First-principles data

We ran r²SCAN on Rh2ZnIn2 in Immm and found that its ε$_2$ at 3 eV excluding the intraband (Drude) term is 7.6 and its ε$_2$ at 5 eV excluding the intraband (Drude) term is 11.
When Ti$_6$C$_2$N in #136 is calculated with r²SCAN, the ε$_2$ at 0.5 eV excluding the intraband (Drude) term is 16, the ε$_2$ at 0.75 eV excluding the intraband (Drude) term is 22, the ε$_2$ at 1 eV excluding the intraband (Drude) term is 22, the ε$_2$ at 1.25 eV excluding the intraband (Drude) term is 21, the ε$_2$ at 1.5 eV excluding the intraband (Drude) term is 17 and the ε$_2$ at 2 eV excluding the intraband (Drude) term is 14.
When AlIn$_2$Au$_8$ in #12 is calculated with r²SCAN, the ε$_2$ at 0.5 eV excluding the intraband (Drude) term is 139, the ε$_2$ at 0.75 eV excluding the intraband (Drude) term is 80, the ε$_2$ at 1 eV excluding the intraband (Drude) term is 48, the ε$_2$ at 1.25 eV excluding the intraband (Drude) term is 30, the ε$_2$ at 1.5 eV excluding the intraband (Drude) term is 21 and the ε$_2$ at 2 eV excluding the intraband (Drude) term is 11.
When Sn$_4$RuLa$_2$ in #38 is calculated with r²SCAN, the ε$_2$ at 3 eV excluding the intraband (Drude) term is 13 and the ε$_2$ at 5 eV excluding the intraband (Drude) term is 8.2.
We ran r²SCAN on Ca19Ag8N7 in Fm-3m and found that its ε$_2$ at 0.5 eV excluding the intraband (Drude) term is 27, its ε$_2$ at 0.75 eV excluding the intraband (Drude) term is 9.8, its ε$_2$ at 1 eV excluding the intraband (Drude) term is 6.2, its ε$_2$ at 1.25 eV excluding the intraband (Drude) term is 6.2, its ε$_2$ at 1.5 eV excluding the intraband (Drude) term is 5.5 and its ε$_2$ at 2 eV excluding the intraband (Drude) term is 13.
When Mg2Pd5Pt5 in C2/m is calculated with r²SCAN, the ε$_2$ at 3 eV excluding the intraband (Drude) term is 11 and the ε$_2$ at 5 eV excluding the intraband (Drude) term is 4.9.
When GaSrGe$_3$ in #11 is calculated with r²SCAN, the ε$_2$ at 3 eV excluding the intraband (Drude) term is 18 and the ε$_2$ at 5 eV excluding the intraband (Drude) term is 8.5.
When Zn$_2$Pd$_2$Mg in #127 is calculated with r²SCAN, the ε$_2$ at 3 eV excluding the intraband (Drude) term is 8.6 and the ε$_2$ at 5 eV excluding the intraband (Drude) term is 5.2.
We ran r²SCAN on Cd$_8$Pt$_4$Ca$_3$ in #225 and found that its ε$_2$ at 0.5 eV excluding the intraband (Drude) term is 131, its ε$_2$ at 0.75 eV excluding the intraband (Drude) term is 46, its ε$_2$ at 1 eV excluding the intraband (Drude) term is 29, its ε$_2$ at 1.25 eV excluding the intraband (Drude) term is 20, its ε$_2$ at 1.5 eV excluding the intraband (Drude) term is 14 and its ε$_2$ at 2 eV excluding the intraband (Drude) term is 11.
We ran r2SCAN+rVV10 on Ti$_3$Se$_2$ in #139 and found that its ε$_2$ at 0.5 eV excluding the intraband (Drude) term is 12, its ε$_2$ at 0.75 eV excluding the intraband (Drude) term is 17, its ε$_2$ at 1 eV excluding the intraband (Drude) term is 17, its ε$_2$ at 1.25 eV excluding the intraband (Drude) term is 18, its ε$_2$ at 1.5 eV excluding the intraband (Drude) term is 11 and its ε$_2$ at 2 eV excluding the intraband (Drude) term is 13.
We ran r²SCAN on SnInPdMg in #156 and found that its ε$_2$ at 0.5 eV excluding the intraband (Drude) term is 11, its ε$_2$ at 0.75 eV excluding the intraband (Drude) term is 14, its ε$_2$ at 1 eV excluding the intraband (Drude) term is 8.3, its ε$_2$ at 1.25 eV excluding the intraband (Drude) term is 25, its ε$_2$ at 1.5 eV excluding the intraband (Drude) term is 32 and its ε$_2$ at 2 eV excluding the intraband (Drude) term is 30.
We ran r²SCAN on Zr$_2$Hf$_6$N in #225 and found that its ε$_2$ at 0.5 eV excluding the intraband (Drude) term is 38, its ε$_2$ at 0.75 eV excluding the intraband (Drude) term is 31, its ε$_2$ at 1 eV excluding the intraband (Drude) term is 46, its ε$_2$ at 1.25 eV excluding the intraband (Drude) term is 44, its ε$_2$ at 1.5 eV excluding the intraband (Drude) term is 28 and its ε$_2$ at 2 eV excluding the intraband (Drude) term is 19.
We ran r²SCAN on ScAuZnIn in F-43m and found that its ε$_2$ at 0.5 eV excluding the intraband (Drude) term is 5.7, its ε$_2$ at 0.75 eV excluding the intraband (Drude) term is 14, its ε$_2$ at 1 eV excluding the intraband (Drude) term is 13, its ε$_2$ at 1.25 eV excluding the intraband (Drude) term is 30, its ε$_2$ at 1.5 eV excluding the intraband (Drude) term is 51 and its ε$_2$ at 2 eV excluding the intraband (Drude) term is 20.
When Mg$_4$YLa in #216 is calculated with r²SCAN, the ε$_2$ at 3 eV excluding the intraband (Drude) term is 7.5 and the ε$_2$ at 5 eV excluding the intraband (Drude) term is 8.5.
When Zn$_2$Pt$_8$Ta in #12 is calculated with r²SCAN, the ε$_2$ at 0.5 eV excluding the intraband (Drude) term is 88, the ε$_2$ at 0.75 eV excluding the intraband (Drude) term is 62, the ε$_2$ at 1 eV excluding the intraband (Drude) term is 46, the ε$_2$ at 1.25 eV excluding the intraband (Drude) term is 41, the ε$_2$ at 1.5 eV excluding the intraband (Drude) term is 32 and the ε$_2$ at 2 eV excluding the intraband (Drude) term is 28.
When GaPd$_6$Te in #123 is calculated with r²SCAN, the ε$_2$ at 3 eV excluding the intraband (Drude) term is 13 and the ε$_2$ at 5 eV excluding the intraband (Drude) term is 5.8.